Computed values

Within AM05, ZnSiO3 (space group Ibam) is found to have a direction-averaged n(0) of 1.631. In the lab, ZnSiO3 (amorphous) shows a refractive index of 1.65 (at 589 nm).